Ag6Mn5FeF36 in P-1 was studied in r2SCAN+U, where its bulk modulus equals 31 GPa.
Within r2SCAN with the RPA's correction, a neutral nitrogen vacancy (VN) in Zr2TaN3 in I4/mmm, no. 139 is found to have an energy of a vacancy of N with the RPA's correction of 1.41 eV.
ordered Sr0.75Ca0.25O in Pm-3m, no. 221 was studied in r2SCAN+rVV10, where its formation energy equals -3.07 eV per atom.
Rb2GdLuO4 in P2/m, no. 10 was studied in DFT-HSE06, where its calculated least direct gap equals 4.94 eV, its calculated band gap with spin-orbit coupling equals 4.80 eV, its density equals 6.89 g/cm³ and its energy above competing phases equals 6 meV/atom.
TlAlO2 in R-3m, no. 166 was studied in DFT-r2SCAN, where its bulk modulus equals 138 GPa.
Within DFT-r2SCAN, RbGdTiO4 in P-42_1m, no. 113 is found to have a bulk modulus of 84 GPa.
Within DFT-r2SCAN, a (10-12) slab of SmZr2N3 in P-3m1, no. 164 is found to have a surface energy of 1.40 J/m².
Within DFT-r2SCAN, La3Nd4Al8ThO24 in R32, no. 155 is found to have a density of 7.06 g/cm³ and a states at Fermi level of 0.096 per eV per atom.
Within the study of a defect (r2SCAN, against HSE06's band edges), an interstitial hydrogen atom (H_i) in open-framework Si (Si24) is found to have a defect's formation energy in mid-gap, under the growth that favours it of 1.90 eV.
Within DFT-HSE06, ThB2O5 in Pmn21 is found to have a calculated least direct gap of 5.95 eV and a density of 7.75 g/cm³. In experiments on ThB2O5 (monoclinic, C2/m), the density is 5.53 g/cm³.
Within DFT-r2SCAN, a (101) slab of TiNi2Pt10Zn3 in P4/mmm, no. 123 (remark: on the TiNiPt5Zn side of (101), O next to Ti, H to Pt and Ti) is found to have a barrier to splitting adsorbed H2O in r2SCAN of 0.40 eV and a transition-state energy for splitting H2O in r2SCAN of -0.65 eV.
perovskite YGaO3 was studied in r2SCAN, averaged at 300 K, over all directions, where its mean hole mass equals 3.77 mₑ.
Within r2SCAN+rVV10, Li2BeGeSe4 in Pmn21 is found to have a volume of 21.3 Å³ per atom.
The (112) surface of Y2MgGeO6 in P21/c was studied in DFT-r2SCAN, where its surface energy equals 1.45 J/m².
CsZr3CoP2S2 in R-3m, no. 166 was studied in DFT-PBEsol, where its bulk modulus equals 99 GPa.
Within DFT-r2SCAN, Cs2Sc5Th3As4Te6 in R-3m is found to have a formation energy of -1.48 eV per atom.
Within a calculation of effective masses (r2SCAN on HSE06's structure, without spin-orbit coupling), Be2Si3CN4 in F222 is found to have a distance from the electrons' edge to the other spin's of 0.00 eV, an electrons' distance to the next band at their edge of 0.87 eV, a holes' least distance to the next band, among the states near their edge of 0.00 eV, a hole mass in the lightest direction of 1.10 mₑ, a hole mass in the heaviest direction of 1.48 mₑ and a distance from the holes' edge to the other spin's of 0.00 eV.
Mg14InPb in P4/mmm, no. 123 was studied in DFT-r2SCAN, where its shear modulus equals 21 GPa and its Young's modulus equals 54 GPa.
A (01-18) slab of Dy2Mg2NiCuBi4 in R3m, no. 160 was studied in DFT-r2SCAN (remark: on the second side of (01−18), with the saddle 0.58 eV below the gas), where its barrier to splitting gaseous H2 in r2SCAN equals 0 eV.
Within a learned potential (on structures that it relaxed and DFT didn't), BaHfGe2O7 in P21/c (ion: H, by: interstitial, directions: 3) is found to have a migration barrier for interstitial H in all three directions, by a learned potential of 1.020 eV.
Within DFT-r2SCAN, Ti3TaW2C6 in P63mc is found to have a bulk modulus of 318 GPa.
ZrWCo4 in F-43m, no. 216 was studied in DFT-r2SCAN, where its bulk modulus equals 208 GPa.
Within r2SCAN+rVV10, KTlGa2S4 in C2/c, no. 15 is found to have a shear modulus of 15 GPa and a Young's modulus of 39 GPa.
Within DFT-HSE06, MgZn2Cl6 in P-31m is found to have a calculated least direct gap of 6.12 eV.
Cs2AgH2I2F3 in C2, no. 5 was studied in r2SCAN+rVV10, where its volume equals 25.1 Å³ per atom.
A (001) slab of K2La2Ti3O10 in I4/mmm, no. 139 was studied in r2SCAN+U+rVV10, where its ionization energy equals 4.35 eV.
Within a hydrogen-like model (on r2SCAN's band mass), Zn on Ga's site in Sc2GaAlTe6 in Pmn21 (remark: a hydrogen-like estimate) is found to have a defect's acceptor level, above the valence-band top of 0.04 eV and a defect's deepest level, from the nearer band edge of 0.04 eV.
Within r2SCAN+rVV10, K2MgZnAs2 in Ibam, no. 72 is found to have a formation energy of -0.71 eV per atom.
Within DFT-r2SCAN, a (013) slab of WFeSi in Pnma, no. 62 is found to have a work function of 4.66 eV.
Sb2(TeO6)(SO4)2 in R-3, no. 148 was studied in DFT-r2SCAN, where its magnetic moment equals 0.00 μB per atom.
3C-SiC in F-43m, no. 216 was studied in DFT-r2SCAN, where its calculated least direct gap equals 5.06 eV. When SiC (F-43m) is measured, the smallest direct gap is 6.0 eV (3C, 298 K).
Within r2SCAN+U, Ag4MoO5 in I-4, no. 82 is found to have a bulk modulus of 37 GPa.